α-cristobalite SiO2(101) with 4.9 single silanols per nm², band of the O-H stretch of weakly hydrogen-bonded OH bonded to Si (one mode per cell) at the reacting site before the step O-HfCl3* + H2S → O-HfCl2(SH)* + HCl (earlier: HfCl4 binds at O-H and loses Cl as HCl), 1.6 nm² cell by PBEsol (remark: such values missed their lab check in r2SCAN+rVV10) → harmonic frequency 3441 cm^-1
an extra H atom in amorphous Ti60Ni40, in one cell, at the most stable site, with nearby atoms Ti 1.89, Ti 1.90, Ti 1.90, Ti 1.94 Å away, without zero-point energy by PBEsol on rescaled r2SCAN geometries (remark: the same calculation in r2SCAN missed its lab check on diffusion barriers; a learned potential made the glass) → energy change per atom on dissolving from H2 gas into the most stable site -0.92 eV
beta-nickel monoaluminide, point defect Ta_Ni by r2SCAN (remark: not checked against measurements) → Ω_rel 12.3 Å3, formation energy sensitivity to equibiaxial tensile strain in the (001) plane, ∂E_form/∂ε -98 meV/%, formation energy change per unit tensile strain under [100] uniaxial stress -30 meV/%
amorphous phase of InGaZnO4 (270 K/ps quench), O atom (bonded to 1 In and 2 Ga at 1.82 to 2.30 Å), quenched structure 8, no defects by HSE06 on r2SCAN geometries (remark: such values missed their lab check; a learned potential made the glass) → nuclear quadrupole coupling constant C_Q of ¹⁷O 5.60 MHz
freestanding (001)-oriented HfO2 thin film 6 cation layers thick, cut from the ferroelectric orthorhombic Pca2_1 phase, polar axis [001], (1×2) slab, 2 OH⁻/H⁺ adsorbed on the positive/negative faces and 1 Hf-site Ti per 52 Å² cell, dopants in the first cation layer of the negatively polarized face by r2SCAN+rVV10 (remark: not checked against measurements) → dopant solution energy (rutile TiO2 consumed, monoclinic HfO2 formed) -0.401 eV per Ti
Si0.5Ge0.5(100)-(2×1), with one H on each dimer atom, reaction Si-H* + SiH3Me → Si-SiH2Me* + H2 (SiH3Me = methylsilane), 1.22 nm² cell, gas at 10 Pa by transition-state theory on optB88-vdW//r2SCAN+rVV10 (remark: r2SCAN+rVV10 missed its lab check on sticking probabilities; one random arrangement of the alloy; other bonds change too; with estimated vibrations) → log10 of the site-normalized net reaction rate in s⁻¹ at 150 °C, with competing channels neglected -20.2, log10 of the site-normalized net reaction rate in s⁻¹ at 250 °C, with competing channels neglected -16.1, log10 of the site-normalized net reaction rate in s⁻¹ at 350 °C, with competing channels neglected -13.3, log10 of the site-normalized net reaction rate in s⁻¹ at 450 °C, with competing channels neglected -11.3
BN adsorbate on Al3Ti(110), Al-terminated by r2SCAN+rVV10//rev-vdW-DF2 (remark: the same calculation in rev-vdW-DF2 missed its lab check) → ΔEf (vs. BH3(g), NH3(g), H2(g)) -0.89 eV
the aqueous cleavage of the Si-O bond of Si(CH3)(OH)2-OSiH3 (a cluster model of a low-k organosilicate) by water (helped by H2SO4), 3 further explicit waters, etchant at 1 mol/L, its parts already together, an alternative to the lowest path found, associative path by r2SCAN-D4/SMD//B3LYP-D4 (remark: this method missed its lab check) → activation free energy at 25 °C (largest rise from the reactants or any earlier minimum) 80.3 kJ mol⁻¹
perovskite-type SrTiO3 in which calcium replaces 4 of the strontium atoms in 8 formula units, one quasi-random cell, (110) film at 0% biaxial strain, space group Pm, pseudocubic axes a ≤ b, single domain at 0 K and fixed strain by r2SCAN+rVV10 with PBEsol's Born charges and ε∞ (remark: this method missed its lab check; the perovskite cell's tilts and polarity may come from its cation order; for one orientation of the dopants; the cell is polar, so this may be a frozen ferroelectric's response; r2SCAN+rVV10 missed a lab check of how strain shifts anatase's soft mode; omits the quantum motion that keeps real SrTiO3 non-polar) → electric-field-induced polarisation at 1 MV/cm along the softer of the two film-normal directions 11.74 μC cm⁻², electrostatic energy density stored at 1 MV/cm in the dielectrically softer direction along the film normal 5.45 J/cm³
Pb-doped antipolar orthorhombic Pbca ZrO2 with 3.12% Pb on the cation sites and 1.56% charge-compensating O vacancies on the O sites, fully relaxed, single Zr31PbO63 SQS by PBEsol (remark: not checked against measurements) → relative energy with respect to the ferroelectric Pca2_1 phase -8.4 meV per formula unit
the reaction Mo((CH3)3CN)2(N(CH3)2)2* → Mo(CH3C(CH2)(CH3)N)((CH3)3CN)(N(CH3)2)2* + H* on Mo(110) precovered with 11.4 Si per nm², 1.75 nm² cell by rev-vdW-DF2 (remark: this method missed its lab check on clean surfaces' barriers; the surface itself rearranges) → activation energy from the adsorbed reactant 1.44 eV
amorphous In-Ga-Zn oxide (In:Ga:Zn = 1:1:2), O atom (bonded to 2 In and 2 Zn at 1.95 to 2.37 Å), defect-free, quenched sample 4 by r2SCAN with semicore states (remark: such values missed their lab check; a learned potential made the glass; the sign means little, as η is near 1) → nuclear quadrupole coupling constant C_Q of ¹⁷O -1.92 MHz
[Ru(C10H8N2)(H2O)4]3+ cation in aqueous media, octahedral, doublet, ligand bound by 2 ring N; ligand, in any protonation state: 2,2′-bipyridine by ωB97M-V/SMD//B3LYP-D4 with no outer waters → IAO partial charge of Ru 1.34 e, intrinsic atomic orbital charge on the 2,2′-bipyridine ligand 0.72 e, mean IAO charge of the aqua ligands 0.23 e, net atomic charge of the most positive H from IAO population analysis 0.460 e, electron spin population at the ruthenium centre 0.94
tin-doped ZrO2, monoclinic P21/c polymorph, 18.8% cation-site doping, fully relaxed, single Zr26Sn6O64 SQS by HSE06 on r2SCAN+rVV10 geometries (remark: not checked against measurements) → highest occupied level relative to that of the polar Pca2_1 phase, aligned at the anions 0.05 eV, lowest unoccupied level relative to that of the polar Pca21 phase, aligned at the anions -0.09 eV
H interstitial near the amorphous HfO2/amorphous SiO2 interface, on the a-HfO2 side, 4.0 Å from interface 2, bonds: 1 O at charge +1, 3 Hf at charge -1 by r2SCAN (remark: one site in one model; shallow levels aren't counted; its depth differs with its charge) → preferred charge state for a Fermi level at the valence band top of amorphous HfO2 1 e, defect charge state with the Fermi level at the conduction band edge of amorphous HfO2 -1 e
amorphous In-Ga-Zn oxide (In:Ga:Zn = 2:3:1), O atom (bonded to 1 In, 1 Ga and 1 Zn; 3.77 Å from the defect) at an O vacancy (charge 0; the missing O was bonded to 2 In and 1 Ga; nearest metals In at 2.2 Å, In at 2.3 Å, Ga at 2.9 Å, In at 3.0 Å and Zn at 3.4 Å) by HSE06 on r2SCAN geometries (remark: such values missed their lab check; a learned potential made the glass; it may ionize in a larger cell) → nuclear quadrupole coupling constant C_Q of ¹⁷O 6.37 MHz